First-principles data

* CoPdNi [P3m1, #156], Au(Pd) (site 1 of 4), 8.33% Au-doped: DFT (r2SCAN) density of states within about 0.4 eV of the Fermi level 1.005 states/eV per atom, spin polarisation near the Fermi level -66.04 %, net spin moment of the cell 35.19 μB, largest spin moment on one atom 2.076 μB
* V3GaC [Cmcm, #63]: DFT (PBEsol) density of states within about 0.4 eV of the Fermi level 0.679 states/eV per atom
* Ge3C2 [Imm2, #44], neutral V(C) (site 2 of 2), periodic cell with 30 atoms: DFT-LDA density of states within about 0.4 eV of the Fermi level 0.144 states/eV per atom
* Y2PdGa7 [C222, #21], Hf(Y), 1 in every 6 substituted: r2SCAN+rVV10+SOC density of states within about 0.4 eV of the Fermi level 0.305 states/eV per atom
* Ru5Pt [P-62m, #189]: hybrid DFT (HSE06) density of states within about 0.4 eV of the Fermi level 0.723 states/eV per atom
* Ca2Cu4ZnGe3 [P-4m2, #115]: DFT (PBEsol) density of states within about 0.4 eV of the Fermi level 0.392 states/eV per atom
* CoAl3 [P-1, #2]: DFT-LDA density of states within about 0.4 eV of the Fermi level 0.281 states/eV per atom
* YHfNi2Al4 [Amm2, #38], neutral Al(Hf), periodic cell with 32 atoms: DFT (r2SCAN) density of states within about 0.4 eV of the Fermi level 0.332 states/eV per atom